{"compound": "GeTaNbO6", "space_group": "P42nm", "method": "DFT-LDA", "remark": "doubtful", "conduction-band effective mass [m_e]": 0.95}
{"compound": "W2TaCN2", "space_group": "No. 38", "method": "MACE-MPA-0 (machine-learned potential)", "atomic volume [A^3/atom]": 10.3}